| crystal | case | functional | remark | minimum segregation energy over all sites, relative to a substitutional site in bulk Cu (negative if bound) [eV] |
|---|---|---|---|---|
| Cu (fcc) sigma-9 (114)[1-10] symmetric tilt boundary containing F | 1.08 nm² per solute atom | r2SCAN | this method missed its lab check | -0.48 |
| interfacial P at coincident Cu(111)/Ti(0001) | Γ = 1/0.66 atoms/nm², 4:3 interface supercell, twisted by 30°, Ti lattice strained -0.6% and -0.6% | PBEsol | not checked against measurements; an idealized interface, with no sites tried inside the Ti | -0.68 |
| In at the coherent interface of Cu(111) with two sheets of h-BN | one solute atom per 0.66 nm², matched at 1:1 surface cells, rotated by 0°, BN strained by 0.7% and 0.7% | RPBE+D4 | not checked against measurements; an idealized interface, with no sites tried inside the BN | -0.97 |
| vanadium at the coincidence-lattice interface of copper (111) with the titanium-terminated (111) face of TiN | interfacial solute density of one atom per 0.66 nm², 4:3 surface cells in coincidence at 30°, TiN side strained by -2.4% and -2.4% | PBEsol | not checked against measurements; an idealized interface, with no sites tried inside the TiN | -0.42 |